orthorhombic Pd₃Ni₂Ti₃ (Immm)
functional: DFT-r2SCAN
resistivity times mean free path along worst axis: 21.9 ×10⁻¹⁶ Ω m²